Computed values

Calculations on a parallel bilayer of BN sliding from Ab Bc to Ab Ca stacking (at -2% biaxial strain, sites lettered from the bottom, anions in capitals) with rev-vdW-DF2 (remark: not checked against measurements; sensitive to the choice of valence shells) yield an interlayer binding energy Eb of 20.53 meV Å⁻², an interlayer sliding barrier of 3.83 meV per unit cell, an area-normalized sliding barrier of 0.731 meV Å⁻² and a maximum interlayer shear stress of 256 MPa.